Computed values

We ran PBEsol+DMFT at 600 K with a fixed double counting, paramagnetic on Ti2W10Re3Mn (space group R-3m) (double counting: fixed, bands: pbesol, kelvin: 600) and found that its gap in the paramagnetic DMFT spectral function is 0.0 eV, its m*/m_band (DMFT) is 1.25, its coefficient of the T-linear electronic heat capacity per formula unit in DMFT is 32.6 mJ/(mol K²), its largest screened local moment along one axis from paramagnetic DMFT is 0.93 μ_B and its largest single-axis instantaneous local moment from dynamical mean-field theory is 2.23 μ_B. When rhombohedral Sc12Ti3Fe5Ni3Be (space group No. 160) (double counting: fixed, bands: pbesol, kelvin: 600) is calculated with PBEsol+DMFT at 600 K with a fixed double counting, paramagnetic, the gap in the paramagnetic DMFT spectral function is 0.0 eV, the m*/m_band (DMFT) is 1.43, the coefficient of the T-linear electronic heat capacity per formula unit in DMFT is 79.7 mJ/(mol K²), the largest screened local moment along one axis from paramagnetic DMFT is 1.11 μ_B and the largest single-axis instantaneous local moment from dynamical mean-field theory is 2.10 μ_B. We ran PBEsol+DMFT at 600 K with a fixed double counting, paramagnetic on orthorhombic CrCoSi (space group No. 62) (double counting: fixed, bands: pbesol, kelvin: 600) and found that its gap in the paramagnetic DMFT spectral function is 0.0 eV, its long-time local moment from DMFT is 2.39 μ_B and its instantaneous local moment (DFT+DMFT) is 2.97 μ_B. We ran r2SCAN+DMFT at 600 K with a fixed double counting, paramagnetic on YTi4Mn2 (space group I4/mmm) (double counting: fixed, bands: r2scan, kelvin: 600) and found that its gap in the paramagnetic DMFT spectral function is 0.0 eV, its m*/m_band (DMFT) is 1.47, its coefficient of the T-linear electronic heat capacity per formula unit in DMFT is 32.5 mJ/(mol K²), its largest screened local moment along one axis from paramagnetic DMFT is 0.85 μ_B and its largest single-axis instantaneous local moment from dynamical mean-field theory is 2.21 μ_B.